First-principles data

We ran r2SCAN meta-GGA on an In atom (neighbours O at 2.04, 2.11, 2.16, 2.24 and 2.26 Å; H at 2.13 Å; nearest metal Zn at 3.04 Å; 2.13 Å from the defect) at an O vacancy holding two H (charge +1; as two H on metals; the missing O was bonded to 3 In and 1 Zn; nearest metals Zn at 1.7 Å, In at 2.3 Å, In at 2.3 Å, In at 2.5 Å and Zn at 3.0 Å) in amorphous-phase InGaZnO4 (remark: a learned potential made the glass; the structure isn't a minimum in HSE06; this method's Ga and In couplings were 30 to 70% too small in two measured radicals; the isotropic part lacks core polarization; this form is never the stable one in HSE06) and found that its ¹¹⁵In Fermi contact hyperfine coupling is 18.8 MHz, its smallest-magnitude principal value of the ¹¹⁵In hyperfine tensor is 2.6 MHz, its middle eigenvalue of the In-115 hyperfine matrix (ordered by magnitude) is 8.0 MHz and its largest-magnitude principal value of the ¹¹⁵In hyperfine tensor is 45.9 MHz.